DFT results

r2SCAN+U predicts that the actinium cobalt iron oxide Ac2CoFeO6 [C2/m] has a mean atomic volume of 12.1 Å³/atom.
r²SCAN predicts that LiZn2BS4 [Pmn21] has an enthalpy of formation of -0.94 eV per atom.
r2SCAN+rVV10 gives ZrP2S7 [C2] a mean atomic volume of 26.4 Å³/atom.
r²SCAN gives intermetallic LuMgIn2 [P4/mmm] a mean atomic volume of 22.9 Å³/atom.
the Bethe-Salpeter equation (on r2SCAN's bands) gives (NO2)(ClF2) [P2/m] a total oscillator strength density of the lowest-lying bright exciton of 0.47 per nm³, a singlet-triplet splitting of the lowest excitons of 817.2 meV, an oscillator strength f of the lowest-energy bright exciton, maximized over light polarization of 1.4 per nm³, a BSE binding energy of the lowest singlet exciton of 1.604 eV and an energy of the first bright exciton relative to the lowest singlet exciton of 18 meV.
GGA-PBEsol predicts that rubidium hexaboride [Pm-3m] has a PBEsol (∂P/∂T)_V at 300 K of 2.08 MPa/K.
r²SCAN gives the manganese palladium arsenide Mn2Pd4As [I4/mmm] an rms Fermi velocity of 5.37 10⁵ m/s.
r2SCAN+rVV10 predicts that Cs2LiSbCl6 [Fm-3m] has a computed VBM–CBM gap of 3.23 eV.
r²SCAN predicts that LiSbF6 [R-3] has a mean atomic volume of 12.7 Å³/atom.
PBE, averaged at 300 K gives ordered NaGeAs0.5P0.5 [R3m] an average effective mass of holes of 0.42 m_e.
GGA-PBEsol predicts that NaTi2CO2 [P-3m1] has a room-temperature resistivity of 24.6 micro-ohm cm.
r2SCAN with independent particles and HSE06's gap gives paraelectric antimony sulphoiodide a polarization anisotropy of the absorption onset of 0.12 eV.